Simulation summary

At the LC-ωPBE-D3(BJ)/SMD//B3LYP-D4 level, the aqueous cleavage of the Si-O bond of Si(CH2NH2)(OH)2-OSiH3 (a cluster model of a low-k film or a silane's monolayer) by acid hydrolysis with H3O⁺ (3 further explicit waters, etchant at 1 mol/L, associative path) (remark: this method missed its lab check; in ωB97M-V/SMD it lies below a neighboring minimum, so is no barrier from that side) shows a Gibbs free energy of the first transition state (Si-O bond formation and 2 H transfers) relative to the separated reactants at 25 °C of 3.4 kJ/mol and a Gibbs free energy of TS2 (Si–O bond cleavage with H transfer) relative to the separated reactants at 25 °C of 6.5 kJ/mol.